Calculated properties

With DFT-PBEsol, we obtain for Cr2Ru3Ir3 in Fmmm (remark: doubtful: the cell and its end members may not have kept one structure) an energy of mixing from CrIr3 and CrRu3 in the Pm-3m structure of -32.26 meV/atom.